We ran r2SCAN+D3(BJ)-ATM on LaGe2TaO8 (I-4) and found that its volume is 11.2 Å³ per atom.